According to r2SCAN+rVV10 with HSE06 band edges, Fm-3m PbTe(110) on R3m BaTiO3(11-20) has a valence band discontinuity ΔEv (positive if higher in the film) of 2.75 eV and a conduction band discontinuity ΔEc (positive if higher in the film) of -0.529 eV. At the r2SCAN+rVV10 level, Co2AlSi2(0001) with a Fe(111) overlayer shows a work of separation of 5.59 J/m^2, a minimum atom–atom distance between film and substrate of 2.37 Å and a work function of the film minus that of the substrate of -1.25 eV. At the r2SCAN+rVV10 level, SnO2(100) with a CdAs2O6(10-11) overlayer, fit 2 shows a work of separation of 1.24 J/m^2, a minimum atom–atom distance between film and substrate of 1.82 Å and an interface dipole Δ of 0.172 eV. At the r2SCAN+rVV10 level, P3121 IrGe4(0001) on Immm CsS(010) shows a minimum atom–atom distance between film and substrate of 2.31 Å.